Calculated properties

(0001) surface of ruthenium with all fcc hollow sites occupied by hydrogen atoms, reaction MoOCl4 → MoCl4* + O*, 1.01 nm² cell; RPBE//r²SCAN+rVV10 (remark: r2SCAN+rVV10 missed its lab check on barriers; crowded by its periodic images; the adsorbed molecule is an ion); surface reaction barrier starting from the adsorbed state: 2.29 eV
clean W(110), H2 adsorbed on a full inhibitor layer of N,N-dimethylaniline (bound by PhNMe2 → C8H10N* + ½ H2; 2.0 per nm²), 1.48 nm² cell; RPBE//r²SCAN+rVV10 (remark: r2SCAN+rVV10 missed its lab check on layers' densities and losses); molecular adsorption energy (negative if bound): 0.06 eV
clean (100)-oriented TiN surface, reaction Ru(tmm)(CO)3 → Ru(tmm)(CO)2* + CO* (Ru(tmm)(CO)3 = tricarbonyl(trimethylenemethane)ruthenium) at a full inhibitor layer of p-toluidine (bound by toluidine → C7H8N* + ½ H2; 5.6 per nm²), 1.78 nm² cell, gas at 10 Pa; transition-state theory on optB88-vdW//r²SCAN+rVV10 (remark: not checked against measurements; a surface atom is drawn up, over an unknown barrier; from a constrained structure, not a true saddle; its electronic state is in doubt; the final products' energy is unknown; with estimated vibrations); log10(r_net / s⁻¹) per site at 150 °C, competing reactions neglected: -75.4; log10(r_net / s⁻¹) per site at 250 °C, competing reactions neglected: -61.5; log10(r_net / s⁻¹) per site at 350 °C, competing reactions neglected: -51.9
amorphous SiO2 with 4.1 OH/nm², reaction O-H* + NiCp2 → O-Ni(C5H5)* + CpH (NiCp2 = bis(cyclopentadienyl)nickel) at a full inhibitor layer of (dimethylamino)trimethylsilane (bound by SiMe3(NMe2) + H* → SiC3H9* + C2H7N; 2.8 per nm²), less one molecule per cell,, 1.45 nm² cell; r²SCAN+rVV10 (remark: not checked against measurements; one patch of a glass that a learned potential made; the slab has a lower form); ETS relative to the separated reactants: 0.57 eV; surface reaction barrier starting from the adsorbed state: 1.25 eV; transition-state energy difference between the inhibited and uninhibited surfaces (inhibited − uninhibited, each at its best site): 0.36 eV; ΔE_rxn (separated reactants → adsorbed products): -0.25 eV; ΔE_rxn (separated reactants → separated products): 0.69 eV
amorphous Al2O3 with 7.2 OH per nm², bis(acetylacetonato)dioxomolybdenum adsorbed, 2.22 nm² cell; r²SCAN+rVV10 (remark: includes a surface proton's move; one patch of a glass that a learned potential made; the slab has a lower form); minimum interatomic distance between O of the adsorbed molecule and Al of the substrate surface: 1.89 Å; minimum interatomic distance between O of the adsorbed molecule and H of the substrate surface: 2.28 Å; largest relative Mo–O bond length change (elongation) in the adsorbed molecule: 3 %; Bader charge of the adsorbate: -0.01 e
amorphous Si3N4 with surface densities of 4.3 NH2 and 4.3 NH per nm², reaction [C2H4S2]H* + Ru(EtCp)2 → [C2H4S2]Ru(EtCp)* + EtCpH (Ru(EtCp)2 = bis(ethylcyclopentadienyl)ruthenium) at a full inhibitor layer of 1,2-ethanedithiol (bound by ethanedithiol + NH2* → C2H5S2* + NH3; 3.4 per nm²), 1.16 nm² cell, gas at 10 Pa; transition-state theory on ωB97M-V//r²SCAN+rVV10 (remark: not checked against measurements; its edge-sharing tetrahedra may be unusually reactive; one patch of a glass that a learned potential made; the reference layer relaxed to a lower form; the slab has a lower form; with estimated vibrations); log10 of the rate constant of the reverse reaction in s⁻¹ at 250 °C: 2.4; log10 of the reactive uptake coefficient at 250 °C: -17.3
clean Cu(111), reaction [C6H13S]* + Ru(tmm)(CO)3 → [C6H13S]Ru(tmm)(CO)2* + CO (Ru(tmm)(CO)3 = tricarbonyl(trimethylenemethane)ruthenium) at a full inhibitor layer of hexanethiol (bound by HexSH → C6H13S* + ½ H2; 6.1 per nm²), less one molecule per cell,, 1.48 nm² cell, gas at 10 Pa; transition-state theory on r²SCAN+rVV10 (remark: not checked against measurements; a structure isn't fully relaxed; from a constrained structure, not a true saddle; the final products' energy is unknown; with estimated vibrations); log10(r_net / s⁻¹) per site at 150 °C, competing reactions neglected: -34.6; log10(r_net / s⁻¹) per site at 250 °C, competing reactions neglected: -28.2; log10(r_net / s⁻¹) per site at 350 °C, competing reactions neglected: -23.8
amorphous HfO2 with 6.7 OH per nm², reaction [C7H17NO2Si]H* + Hf(NMe2)4 → [C7H17NO2Si]Hf(NMe2)3* + HNMe2 (Hf(NMe2)4 = tetrakis(dimethylamido)hafnium) at a full inhibitor layer of (3-aminopropyl)triethoxysilane (bound by APTES + H* → SiC7H18NO2* + C2H6O; 1.7 per nm²), 1.19 nm² cell; r²SCAN+rVV10 (remark: one patch of a glass that a learned potential made); shorter reacting H-N distance at the transition state: 1.28 Å; longer active H-N distance in the transition state: 1.32 Å; shorter reacting Hf-N distance at the transition state: 2.27 Å; longer active Hf-N distance in the transition state: 2.30 Å
amorphous MoO3 with 4.1 OH per nm² (a model of molybdenum's native oxide), reaction [C4H9O3P]H* + MoCl5 → [C4H9O3P]MoCl4* + HCl at a full inhibitor layer of butylphosphonic acid (bound by BuPO3H2 + OH* → PC4H10O3* + H2O; 3.4 per nm²), 1.46 nm² cell; rev-vdW-DF2//r²SCAN+rVV10 (remark: not checked against measurements; from a constrained structure, not a true saddle; one patch of a glass that a learned potential made; the products lie above the transition state); ETS relative to the separated reactants: -0.40 eV
hydroxylated monoclinic ZrO2(-111), with 4.5 bridging OH per nm², carrying the product of O-H* + Mo(NMe2)4 → O-Mo(NMe2)3* + HNMe2, reaction Mo(NMe2)3* + H2 → MoH(NMe2)2* + HNMe2 (with further changes of bonds), 1.33 nm² cell; r²SCAN+rVV10 (remark: not checked against measurements; a barrierless path may exist; the precursor's own reaction is doubtful); ETS relative to the separated reactants: 0.69 eV